Q: What does r2SCAN meta-GGA give for rhombohedral AgScS<sub>2</sub> (space group R3m)?
A: The net spin moment is 0.00 μB per atom.

Q: What does r2SCAN0 give for orthorhombic SrZn<sub>2</sub>O<sub>3</sub> (space group Cmc2<sub>1</sub>)?
A: The net spin moment is 0.00 μB per atom.

Task: estimate the HSE06+D3 result for trigonal Ca<sub>2</sub>SeBr<sub>2</sub> (space group P-3m1).
Answer: net spin moment 0.00 μB per atom

Q: What does r2SCAN+U give for triclinic NiAsO<sub>3</sub> (space group P-1)?
A: The net spin moment is 0.00 μB per atom.

Task: estimate the r2SCAN meta-GGA result for rhombohedral CaGdO<sub>2</sub> (space group R-3m).
Answer: net spin moment 0.00 μB per atom

Q: What does r2SCAN meta-GGA give for orthorhombic RuSb (space group Pnma)?
A: The net spin moment is 0.00 μB per atom.

Q: What does r2SCANh give for triclinic BaSc<sub>2</sub>(TeO<sub>3</sub>)<sub>4</sub> (space group P-1)?
A: The net spin moment is 0.00 μB per atom.

Task: estimate the r2SCANh result for trigonal ZnHfN<sub>2</sub> (space group P3m1).
Answer: net spin moment 0.00 μB per atom

Task: estimate the r2SCAN+U+rVV10 result for triclinic Cu<sub>2</sub>Mg(PO<sub>4</sub>)<sub>2</sub> (space group P1).
Answer: net spin moment 0.00 μB per atom

Task: estimate the r2SCAN+rVV10 result for Na2N2F (space group R-3m) (remark: the magnetic order is undecided).
Answer: net spin moment 0.06 μB per atom

Task: estimate the r2SCAN meta-GGA result for Ti4CuGa5 (space group P4/m).
Answer: net spin moment 0.00 μB per atom

Task: estimate the HSE06 hybrid DFT result for cubic In<sub>3</sub>O<sub>4</sub> (space group Fd-3m).
Answer: net spin moment 0.00 μB per atom

Q: What does r2SCAN meta-GGA give for rubicline (RbAlSi<sub>3</sub>O<sub>8</sub>)?
A: The net spin moment is 0.00 μB per atom.

Task: estimate the r2SCAN+rVV10 result for orthorhombic Cu<sub>3</sub>GaTe<sub>4</sub> (space group Pmn2<sub>1</sub>).
Answer: net spin moment 0.00 μB per atom

Q: What does HSE06 hybrid DFT give for tetragonal BaAg<sub>2</sub>GeS<sub>4</sub> (space group I-42m)?
A: The net spin moment is 0.00 μB per atom.

Q: What does r2SCAN meta-GGA give for trigonal BaMg<sub>2</sub>Cl<sub>6</sub> (space group P-31m)?
A: The net spin moment is 0.00 μB per atom.